[DFT (PBEsol)] orthorhombic WSnO5 [Pmm2], pressurized to 8 GPa: volume = 13.4 Å³ per atom
[PBE+D3(BJ)] LiAgO [F-43m]: volume = 12.6 Å³ per atom
[rVV10] TiReTe4 [P-6m2], at 0.5 GPa: volume = 27.2 Å³ per atom
[DFT (PBEsol)] Hf2TaNbC4 [C2/m], -1.5% biaxial strain in the (001) plane: volume = 11.3 Å³ per atom